Calculated properties

crystal; symmetry; case; method; remark; result
nickel gallium germanide (Ni2GaGe2); Pmmn, no. 59; (100) slab, 8.0 Å thick; r²SCAN; -; "mean distance to the nearest neighbour 2.397 Å; distance between the film's outermost nuclei 6.426 Å; shortest distance between two atoms 2.303 Å"
hafnium tungsten carbide (Hf3WC4); C2/m, no. 12; (010) slab, 8.0 Å thick; r²SCAN; -; "mean distance to the nearest neighbour 2.142 Å; distance between the film's outermost nuclei 6.519 Å; shortest distance between two atoms 2.026 Å"
Cs2HgClBr3; Immm, no. 71; (100) slab, 13.6 Å thick; HSE; -; "mean distance to the nearest neighbour 2.979 Å; distance between the film's outermost nuclei 11.55 Å; shortest distance between two atoms 2.629 Å"
scandium platinum silicide (ScPt2Si); Cmcm, no. 63; (010) slab, 4.9 Å thick; r²SCAN; -; "mean distance to the nearest neighbour 2.476 Å; distance between the film's outermost nuclei 3.127 Å; shortest distance between two atoms 2.369 Å"
Cd5Se3Te2; R3m, no. 160; (010) slab, 4.4 Å thick; HSE; -; "mean distance to the nearest neighbour 2.619 Å; distance between the film's outermost nuclei 2.992 Å; shortest distance between two atoms 2.576 Å"
CaAl2Si2-type BaMg2As2; P-3m1, no. 164; (11-20) slab, 8.9 Å thick; HSE; -; "mean distance to the nearest neighbour 2.750 Å; distance between the film's outermost nuclei 6.740 Å; shortest distance between two atoms 2.596 Å"
FeAl intermetallic; Imma, no. 74; (001) slab, 8.2 Å thick; r²SCAN; -; "mean distance to the nearest neighbour 2.470 Å; distance between the film's outermost nuclei 6.370 Å; shortest distance between two atoms 2.383 Å"
Mn4Fe2PtNi3 intermetallic; P4mm, no. 99; (110) slab, 4.0 Å thick; GGA-PBEsol; -; "mean distance to the nearest neighbour 2.425 Å; distance between the film's outermost nuclei 3.401 Å; shortest distance between two atoms 2.336 Å"
wurtsalt ZnZrN2; -; (11-20) slab, 6.5 Å thick; HSE; -; "mean distance to the nearest neighbour 1.945 Å; distance between the film's outermost nuclei 5.161 Å; shortest distance between two atoms 1.845 Å"
Y3PS2; P-3m1, no. 164; (10-10) slab, 13.5 Å thick; r²SCAN; -; "mean distance to the nearest neighbour 2.710 Å; distance between the film's outermost nuclei 12.34 Å; shortest distance between two atoms 2.602 Å"
BaMn2Bi2; I4/mmm; (101) surface, 12.9 Å film; GGA-PBEsol; not the ground state; "mean distance to the nearest neighbour 2.779 Å; distance between the film's outermost nuclei 11.32 Å; shortest distance between two atoms 2.625 Å"
HfZr2Co3 intermetallic; P-3m1, no. 164; (10-10) slab, 11.5 Å thick; GGA-PBEsol; -; "mean distance to the nearest neighbour 2.549 Å; distance between the film's outermost nuclei 10.07 Å; shortest distance between two atoms 2.454 Å"
Ge2SSe; P21/c, no. 14; two-dimensional crystal, thickness of 2 layers; rev-vdW-DF2; -; "mean distance to the nearest neighbour 2.475 Å; height between the outermost atoms 8.033 Å; mean spacing of the layers 5.395 Å"
HfCrFeAl; F-43m; (110) surface, 8.6 Å film; GGA-PBEsol; -; "mean distance to the nearest neighbour 2.541 Å; distance between the film's outermost nuclei 6.499 Å; shortest distance between two atoms 2.482 Å"
Pd2Ag7 intermetallic; P-31m, no. 162; (10-10) slab, 8.5 Å thick; r²SCAN; -; "mean distance to the nearest neighbour 2.776 Å; distance between the film's outermost nuclei 7.080 Å; shortest distance between two atoms 2.697 Å"
CdGeBr4; C2/m, no. 12; two-dimensional crystal, thickness of 2 layers; r²SCAN+rVV10; -; "mean distance to the nearest neighbour 2.795 Å; height between the outermost atoms 9.543 Å; mean spacing of the layers 6.336 Å"
HfZrCN; I-4m2; (100) surface, 4.6 Å film; r²SCAN; -; "mean distance to the nearest neighbour 2.216 Å; distance between the film's outermost nuclei 2.370 Å; shortest distance between two atoms 2.153 Å"
calcium ruthenium oxide (CaRu2O6); P-31m, no. 162; (11-20) slab, 7.8 Å thick; r²SCAN; -; "mean distance to the nearest neighbour 1.902 Å; distance between the film's outermost nuclei 7.126 Å; shortest distance between two atoms 1.722 Å"
Ga5N2P2As; Imm2, no. 44; (100) slab, 5.5 Å thick; HSE; -; "mean distance to the nearest neighbour 2.136 Å; distance between the film's outermost nuclei 4.467 Å; shortest distance between two atoms 1.945 Å"
NaTmS2; R-3m; (11-20) surface, 3.9 Å film; GGA-PBEsol; -; "mean distance to the nearest neighbour 2.588 Å; distance between the film's outermost nuclei 2.127 Å; shortest distance between two atoms 2.534 Å"
HfZr4Zn5 intermetallic; P4/mmm, no. 123; (110) slab, 7.0 Å thick; r²SCAN; -; "mean distance to the nearest neighbour 2.834 Å; distance between the film's outermost nuclei 4.783 Å; shortest distance between two atoms 2.772 Å"
K2Hg2AsSb; P3m1; (11-20) surface, 4.7 Å film; r²SCAN; -; "mean distance to the nearest neighbour 2.825 Å; distance between the film's outermost nuclei 5.497 Å; shortest distance between two atoms 2.524 Å"
cobalt silicide (Co3Si); Cmcm, no. 63; (100) slab, 9.3 Å thick; r²SCAN; -; "mean distance to the nearest neighbour 2.319 Å; distance between the film's outermost nuclei 8.620 Å; shortest distance between two atoms 2.290 Å"
silver tin arsenide (AgSn2As3); Cc, no. 9; (010) slab, 19.2 Å thick; GGA-PBEsol; -; "mean distance to the nearest neighbour 2.550 Å; distance between the film's outermost nuclei 17.43 Å; shortest distance between two atoms 2.510 Å"
rubidium zirconium bromide (Rb2ZrBr6); -; (111)-cut slab, ~12 Å thick, indexed on the ordered crystal's axes, outermost Rb replaced by Cs; GGA-PBEsol; -; "mean distance to the nearest neighbour 2.855 Å; height between the outermost atoms 9.168 Å; distance from a replaced site to the nearest atom of the rest of the film 3.651 Å"
NiTi intermetallic; Pnma, no. 62; (010) slab, 4.1 Å thick; r²SCAN; -; "mean distance to the nearest neighbour 2.302 Å; distance between the film's outermost nuclei 1.949 Å; shortest distance between two atoms 2.302 Å"
Ti2Nb3N5; C2/m; (001) surface, 4.8 Å film; r²SCAN; -; "mean distance to the nearest neighbour 2.025 Å; distance between the film's outermost nuclei 3.958 Å; shortest distance between two atoms 1.977 Å"
Pd2AgCu3 intermetallic; P4/mmm, no. 123; (101) slab, 8.5 Å thick; r²SCAN; -; "mean distance to the nearest neighbour 2.550 Å; distance between the film's outermost nuclei 7.332 Å; shortest distance between two atoms 2.487 Å"
ruthenium bismuth oxide (Ru2BiO6); P-31m, no. 162; (11-20) slab, 5.2 Å thick; r²SCAN; -; "mean distance to the nearest neighbour 1.901 Å; distance between the film's outermost nuclei 4.496 Å; shortest distance between two atoms 1.810 Å"
NiCu2; P-3m1; (10-10) surface, 10.8 Å film; r²SCAN; -; "mean distance to the nearest neighbour 2.443 Å; distance between the film's outermost nuclei 9.902 Å; shortest distance between two atoms 2.411 Å"
Ca5Au4Ge; P4/mmm; (110) surface, 7.5 Å film; r²SCAN; -; "mean distance to the nearest neighbour 3.039 Å; distance between the film's outermost nuclei 5.137 Å; shortest distance between two atoms 2.946 Å"
BiSO3F; P21/m, no. 11; (110) slab, 7.6 Å thick; GGA-PBEsol; -; "mean distance to the nearest neighbour 1.714 Å; distance between the film's outermost nuclei 7.715 Å; shortest distance between two atoms 1.513 Å"